First-principles data

r2SCAN-D4/SMD//B3LYP-D4 run on Ge–Si oxidation by HO2⁻(aq) in SiGe modeled as the GeH(GeH3)(SiH3)-SiH3 cluster, with 3 extra water molecules treated explicitly, 1 mol L⁻¹ etchant, oxidation via a multistep mechanism (remark: this method missed its lab check; no saddle was found, so a constrained structure stands in for it) finished: G_rel(TS2) at 25 °C (Ge–Si bond rupture, isolated reactants = 0) = 21.3 kJ mol⁻¹
ωB97M-V/SMD//B3LYP-D4 run on acidic Si–C hydrolysis (cluster: Si(OH)3-CH3, model for: low-k SiCOH, etchant: aq. H3O⁺), reactants plus 3 explicit H2O, etchant conc. 1 M, dissociative mechanism (remark: this method missed its lab check; no saddle was found, so a constrained structure stands in for it; probably too high, as the hydronium must stay beside the bond) finished: G_rel(TS2) at 25 °C (Si–O bond making, isolated reactants = 0) = 143.5 kJ mol⁻¹
r2SCAN-D4/SMD//B3LYP-D4 run on aqueous cleavage of the Si-F bond of Si(OH)3-F by water (helped by NH4⁺), associative attack at 1 molar etchant, with 3 more water molecules included explicitly (remark: this method missed its lab check; in ωB97M-V/SMD it lies below a neighboring minimum, so is no barrier from that side) finished: Gibbs energy ΔG of transition state 2 (transfer of hydrogen) relative to the infinitely separated reactants at 25 °C = 36.0 kJ mol⁻¹
ωB97M-V/SMD//B3LYP-D4 run on rupture of the Si–N linkage of Si(NHSiH3)3-NH2, a molecular model of silicon nitride, by HF together with HCl in aqueous medium, microsolvated by 3 additional H2O, c(preassociated etchant) = 1 mol/L, associative path (remark: this method missed its lab check; in ωB97M-V/SMD it lies below a neighboring minimum, so is no barrier from that side) finished: Gibbs energy ΔG of transition state 2 (transfer of hydrogen) relative to the infinitely separated reactants at 25 °C = -60.1 kJ mol⁻¹
ωB97M-V/SMD//B3LYP-D4 run on the aqueous cleavage of the Ge-F bond of Ge(OH)3-F by H2O2 (keeping its O-O bond), 3 further explicit waters, etchant at 1 mol/L, associative path (remark: this method missed its lab check; in ωB97M-V/SMD it lies below a neighboring minimum, so is no barrier from that side) finished: Gibbs energy ΔG of transition state 2 (transfer of hydrogen) relative to the infinitely separated reactants at 25 °C = 26.3 kJ mol⁻¹
LC-ωPBE-D3(BJ)/SMD//B3LYP-D4 run on the aqueous cleavage of the Ge-O bond of Ge(OH)3-OGe(OH)3 (a cluster model of GeO2) by HF, 3 further explicit waters, etchant at 1 mol/L, associative path (remark: this method missed its lab check; in ωB97M-V/SMD it lies below a neighboring minimum, so is no barrier from that side) finished: Gibbs energy ΔG of transition state 2 (transfer of hydrogen) relative to the infinitely separated reactants at 25 °C = 16.9 kJ mol⁻¹
ωB97M-V/C-PCM//B3LYP-D4 run on Ge–Ge bond cleavage in GeH(GeH3)(SiH3)-GeH3 (SiGe cluster model) by H2O in aqueous solution, in neat water with 3 additional explicit waters, direct route without adduct formation (remark: this method missed its lab check; in ωB97M-V/SMD it lies below a neighboring minimum, so is no barrier from that side) finished: Gibbs free energy of TS2 (Ge–O bond cleavage with H transfer) relative to the separated reactants at 25 °C = 166.1 kJ mol⁻¹
LC-ωPBE-D3(BJ)/SMD//B3LYP-D4 run on aqueous Si–O hydrolysis (cluster: Si(OH)3-OSiH3, model for: SiO2, reagent: H2O, assisting species: H2SO4), microsolvated by 3 additional H2O, c(preassociated etchant) = 1 mol/L, associative path (remark: this method missed its lab check; in ωB97M-V/SMD it lies below a neighboring minimum, so is no barrier from that side) finished: Gibbs energy ΔG of transition state 2 (transfer of hydrogen) relative to the infinitely separated reactants at 25 °C = 68.3 kJ mol⁻¹, TS3 free energy vs. free reactants (Si-O bond rupture, 25 °C) = 74.8 kJ mol⁻¹